DFT results

formula  space group  system  functional  work function [eV]
AuAsO3(100)  #12  9.7-Å-thick slab  DFT (LDA)  5.90
Nb5Mo4Al(110)  #123  9.1-Å-thick slab  r2SCAN+SOC  4.60
Pu2Pt(001)  #62  9.2-Å-thick slab  DFT (PBEsol)  3.07
La2AuGe(110)  #123  7.7-Å-thick slab  BEEF-vdW  3.58